Calculated properties

Formula  Case  Method  Remark  Isotropic part of the ²⁵Mg hyperfine tensor [MHz]  b(²⁵Mg) = (A∥ − a)/2 [MHz]
rock-salt MgO  vacancy–Ga complex (V$_\text{Mg}$–Ga$_\text{Mg}$), charge +1, spin 1, about C2v symmetry, nucleus: Mg with 6 O at 2.01 to 2.23 Å, 2.23 Å from the atom with the most spin, mean of 2 alike  HSE06  the isotropic part lacks core polarization  2.82  -0.42